DFT results

Formula, Space group, System, Method, Remark, Result
AsGaIn7Sb7, Cm, -, HSE06 hybrid DFT, -, calculated gap between the highest occupied and lowest unoccupied levels 0.049 eV
palladium selenide (Pd4Se), Fdd2, -, r2SCAN meta-GGA, -, volume per atom 16.0 Å³ per atom
C2HfN2Zr3, Pmm2, "titanium dopant on a zirconium site (site 3 of 3), sublattice concentration 1/12", r2SCAN+SOC, doubtful: it includes the strain energy of another functional's geometry, ΔE_sub 0.36 eV
PdAu2, R-3m, "(10-11) surface, 13.5 Å film", DFT (PBEsol), doubtful, mean density of states in a window of roughly ±0.2 eV centred on E_F 0.495 states/eV per atom